Formula & Space group & Case & Functional & Half the trace of the surface stress tensor (tensile positive) [N/m] \\
\hline
La2MnVO6 & P21/c & (10-1) surface, ending in O over O and O & r2SCAN+U & 0.3 \\